First-principles data

## gaseous ZnBr⁻, singlet, anion of: zinc monobromide
ωB97X-D3(BJ) results
d(Zn–Br): 2.671 Å

## gaseous ZnBrI⁻, doublet, anion of: bromoiodozinc
ωB97X-D3(BJ) results
d(Zn–Br): 2.421 Å
d(Zn–I): 2.615 Å
θ_Br-Zn-I: 118 deg

## transition state for gas-phase ligand exchange between TiBr4 and Zn(C2H5)2 to give Ti(C2H5)Br3 and Zn(C2H5)Br, S = 0 pathway
ωB97X-D3(BJ) results
forming Zn–Br bond length: 2.53 Å
Mayer's bond order for the nascent zinc-bromine bond: 0.41